Calculated properties

We ran DD-r2SCAN on an osmium substitutional on zinc (OsZn) in B4 zinc oxide (net spin moment: 1 μB for charge +3, 0 μB for charge +2) (remark: such values missed their lab check) and found that its reorganisation energy λ for q = +3, starting at the q = +2 equilibrium geometry is 0.86 eV, its HR factor, q = +3, starting at the q = +2 geometry is 24, its ħω_eff, charge state q = +3, along the +3/+2 configuration coordinate is 32 meV, its reorganisation energy λ for q = +2, starting at the q = +3 equilibrium geometry is 0.92 eV, its HR factor, q = +2, starting at the q = +3 geometry is 24 and its ħω_eff, charge state q = +2, along the +3/+2 configuration coordinate is 33 meV.

We ran ωB97M-V/SMD//B3LYP-D4 on Si–O bond cleavage in SiF3-OSiH3 (a cluster model of SiO2) by H3PO4 in aqueous solution (no further explicit solvent waters, etchant at 1 M, associative pathway) (remark: this method missed its lab check) and found that its electronic energy of the product complex relative to the isolated reactants is -7.0 kJ/mol.

When interstitial hydrogen in amorphous indium lanthanum oxide (In:La = 5:1) (EF at the CBM, referenced to ½H2) is calculated with r²SCAN (remark: a learned potential made the glass; not checked against measurements; some of its traps are shallow in r2SCAN, and may ionise in a larger cell), the site-to-site standard deviation of the formation energy in charge state -1 is 0.42 eV.

We ran ωB97M-V with measured sublimation enthalpies on the reaction Ir(CH2CHCH2)(CO)3(g) + 17/2 O3(g) → Ir(s) + 3 CO2(g) + 3 CO(g) + 17/2 O2(g) + 5/2 H2O(g) (remark: this method missed its lab check) and found that its ΔH_298K for the reaction is -33.85 eV.

When Co(CO)4* → Co(CO)3* + CO* on CO-precovered (4.4 nm⁻²) Al/Co-terminated CoAl(110) (slab cell with a surface area of 0.91 nm²) is calculated with harmonic transition-state theory on RPBE//rev-vdW-DF2 (remark: no saddle, as the path falls straight to the products; may be too fast, as any rise to the separated fragments isn't counted), the log10(reaction probability per collision from the gas) at 300 °C, site blocking by the layer ignored is 0.0.

We ran rev-vdW-DF2 on the surface reaction cyclo[C(CHO)CHCHCHCH](ads) → cyclo[C(CO)CHCHCHCH](ads) + H(ads) on Pt(111) (remark: not checked against measurements) and found that its surface reaction energy ΔE, each adsorbate in its own cell is -0.46 eV.

We ran DD-PBE0 on HSE06 geometries on the tellurium–platinum complex (TeSi–PtSi) in diamond cubic silicon [Fd-3m] (charge +1, spin 1/2, about Cs symmetry, nucleus: Pt with 3 Si at 2.32 to 2.33 Å and 1 Te at 2.59 Å, part of the defect and with the most spin) and found that its atomic spin population (Voronoi partitioning) is 0.210 electrons.

When an O atom (bonded to 1 In, 1 Ga and 1 Zn; 2.78 Å from the defect) at an O vacancy holding one H (charge -1; as H on metal; the missing O was bonded to 1 In, 1 Ga and 2 Zn; nearest metals Ga at 1.5 Å, Zn at 1.9 Å, In at 2.0 Å, Zn at 2.7 Å and Zn at 2.8 Å) in amorphous 5:1:6 indium-gallium-zinc oxide is calculated with r²SCAN (remark: not checked against measurements; a learned potential made the glass; it may ionize in a larger cell; metals trap two of the electrons, and in HSE06 such forms are almost never as stable as charge +1; without the cell's charged background, about 0.2 eV higher per unit of positive charge; with the core hole its sign may differ), the initial-state contribution to the O 1s binding energy shift from the average over O atoms in the defect-free film is -0.19 eV and the O 1s binding energy shift in the initial-state approximation, relative to the same atom without the defect is -0.03 eV.

We ran LAK on r2SCAN geometries on an O atom (bonded to 2 Ga and 2 Zn; 3.09 Å from the defect) at interstitial H (charge +1; as a hydroxyl; nearest metals Ga at 2.4 Å, Zn at 2.5 Å, Ga at 2.5 Å, Ga at 2.6 Å and Zn at 3.3 Å) in a-Ga-Zn-O (cation ratio Ga:Zn = 2:1) (remark: such values missed their lab check; a learned potential made the glass; the sign means little, as η is near 1) and found that its ¹⁷O NMR quadrupolar coupling parameter C_Q is 3.07 MHz.

We ran a mean-field microkinetic model on r2SCAN+rVV10//rev-vdW-DF2 (worse than guessing on published processes) on thermal ALD of Ni on Ni(111) from Ni(tmeda)Cl2, then H2 (doses: 10 Pa for 2 s then 100 Pa for 10 s, with 5 s purges, tmeda: tetramethylethylenediamine) (remark: this model missed its lab check; the model has no sink for the precursor's carbon, so any that stays limits growth; no sign that the precursor is stable; the precursor may be bound too weakly, as this method favours another spin) and found that its upper edge of the ALD window within the scanned range of 50 to 400 °C is 400 °C.

We ran HSE06 on an interfacial Si dangling bond (C₃ back-bonds) at nitrided SiO2 on polar 4H-SiC (0.7 Å into the 4H-SiC from interface 1, the Si face, (0001), of 4H-SiC against nitrided SiO2, total charge 0, reaction: Si• + H2S → Si-SH + H) (remark: one path at one site in one model; the bonds that change differ from those named; the end is hardly a minimum; not checked against measurements) and found that its ΔEFS vs. DB⁰ + H2S(g) is 1.15 eV.

We ran HSE06 + one-dimensional multiphonon theory on interstitial W in wurtzite GaN [P63mc] (net spin 1 μB at charge +3 and 2 μB at charge +2, in a metastable form at charge +2) (remark: from an extrapolated curve; depends on where the coupling is taken; such values missed their lab check badly, and real capture can be far faster) and found that its electron-capture cross section of the +3 charge state at room temperature, direct multiphonon process is 5.5e-14 cm², its electron-capture cross section of the +3 charge state at 150 K, direct multiphonon process is 5.2e-14 cm², its Cn (300 K, direct multiphonon capture, defect charge q = +3 before capture) is 1.4e-06 cm³/s and its thermal activation energy of σn near 300 K, electron capture at q = +3 is 0.01 eV.

When a nitrogen substitutional on sulfur (NS) in zinc-blende ZnS [F-43m] (net spin moment: 0 μB for charge +1, 1 μB for charge 0) is calculated with HSE06 (remark: it has rearranged away from the named sites; the carrier changes its orbital on the way; one vibration describes it poorly; from an extrapolated curve; such barriers missed their lab check, and real ones can be far lower), the classical thermal barrier for electron capture from the 1D configuration-coordinate model, starting charge state +1 is 0.01 eV.

We ran G0W0@ωB97X-D3(BJ)//ωB97X-D3(BJ) on gaseous SiBr2I (name: dibromoiodosilyl radical) (remark: not checked against measurements) and found that its BE of occupied level 1 (levels counted from the highest, degeneracies grouped) is 8.7 eV, its BE of occupied level 2 (levels counted from the highest, degeneracies grouped) is 10.2 eV, its BE of occupied level 3 (levels counted from the highest, degeneracies grouped) is 10.5 eV, its BE of occupied level 4 (levels counted from the highest, degeneracies grouped) is 11.0 eV, its BE of occupied level 5 (levels counted from the highest, degeneracies grouped) is 11.4 eV and its BE of occupied level 6 (levels counted from the highest, degeneracies grouped) is 11.5 eV.

When (001)-oriented polar orthorhombic Hf0.5Zr0.5O2 (space group Pca2_1) between short-circuited titanium-terminated TiN(111) electrodes (8 cation planes thick, ordered alloy, rock-salt TiN strained to fit the film, abrupt single-domain model, polarization counted from cubic fluorite, with Zr in place of all the outermost cations at its top interface, polarized away from the top interface) is calculated with TASK on r2SCAN+rVV10 geometries (remark: not checked against measurements; the film became distorted at an interface; the reference film became distorted at an interface), the n-type Schottky barrier shift at the top interface with respect to the stoichiometric case is 0.03 eV.

We ran r2SCAN+rVV10 on the band of the rock of CH3 bonded to Mo and Si (the 2nd highest in wavenumber of 3 such; 2 modes per cell) at the reacting site after the step SiMe3(NMe2) → SiMe3* + NMe2* on pristine Mo(110) slab (1.1 nm² per periodic cell) (remark: not checked against measurements; the product may have lower forms) and found that its infrared band strength per cell for out-of-plane polarisation is 0.3 km/mol.

We ran r2SCAN-D4/SMD//B3LYP-D4 on the aqueous cleavage of the Ge-Ge bond of Ge(GeH3)2(OH)-GeH3 (a cluster model of germanium) by F⁻ with NH4⁺ (3 extra explicit H2O, [preassociated etchant] = 1 M, direct route, no adduct) (remark: this method missed its lab check; the change with temperature is unreliable; ωB97M-V's barriers for Ge and SiGe are far above those from measured etch rates) and found that its log₁₀(k_TST/s⁻¹) per bond (80 °C, [preassociated etchant] = 1 M) is -6.3.

We ran r2SCAN+rVV10 on (Li, Al) co-doped layered hexagonal ZnO with 16.7% Li and 16.7% Al on the cation sites, layers held flat (unstressed, disorder represented by a single Zn32Li8Al8O48 quasirandom cell) (remark: the same calculation in HSE06 missed its lab check) and found that its calculated bandgap (counting any defect levels) is 1.43 eV.

When a foreign Ga atom on the (111) crystal face of cubic copper [Fm-3m] (stepped (557) surface, unreconstructed, close-packed {100}-faceted steps, 12.4 Å terraces, atomic Ga adsorbed at fcc terrace sites 7.6 Å apart parallel to the step) is calculated with PBEsol (remark: not checked against measurements; on a coarse k-mesh), the energy relative to the most stable adatom site on the terrace is 0.03 eV.

When a regular Ge-Ge bond near the interface of GeO2 on Ge(001) (model 2) (0.0 Å into the Ge from interface 1, total charge 0, reaction: Ge-Ge + HF → Ge-F + H-Ge) is calculated with r2SCAN + harmonic transition-state theory (remark: one path at one site in one model; may include a change elsewhere in the stack; only H's modes are counted; no tunnelling; not checked against measurements), the hydrogen/deuterium rate ratio of the forward reaction at 125 °C is 4.0 and the hydrogen/deuterium rate ratio of the forward reaction at 400 °C is 2.3.

When an N atom (bonded to 2 C and Hf, and to Hf of the surface; one of 2 alike) of intact adsorbed Hf(NMe2)4 on hydroxylated monoclinic HfO2(001), with 7.6 bridging OH per nm² (coverage 0.95 per nm²) is calculated with r2SCAN+rVV10 (remark: at best metastable, as a reacted form is lower), the smallest bond length d(N–C) is 1.47 Å, the distance from N to its farthest bonded C neighbor is 1.48 Å, the N–Hf bond length is 2.35 Å, the N–Hf(surf) bond length is 2.51 Å and the z − z(top heavy atom of the adsorbate-free surface) is 1.2 Å.

We ran r²SCAN on Sb solute in orthorhombic nickel monosilicide [Pnma] (chemical-potential range limited by precipitation of the pure elements or by vacancies forming spontaneously, without other compounds as competing phases) (remark: not checked against measurements) and found that its equilibrium activation energy for diffusion by the interstitial mechanism, relative to its most stable site (Ni-rich limit) is 6.00 eV and its equilibrium activation energy for diffusion by the interstitial mechanism, relative to its most stable site (Si-rich limit) is 5.05 eV.

When a rhenium substitutional on aluminum (ReAl) in luzonite-type Ga0.75Al0.25As (ordered alloy, chemical potentials referenced to the elemental phases) is calculated with rev-vdW-DF2 with HSE06 band edges (remark: not checked against measurements), the defect formation energy E^f for a mid-gap Fermi level is 3.52 eV and the most stable charge state with the Fermi level at midgap is 0.00 e.

When an extra Mn atom in organosilicate glass (SiCOH) with two methyl groups to three Si (charge +1, Fermi level at mid-gap, mean over cells' lowest sites) is calculated with r²SCAN (remark: not checked against measurements; the glass is a bond-switching model), the insertion energy relative to bulk Mn is 2.27 eV and the solution energy relative to a free Mn atom is -0.96 eV.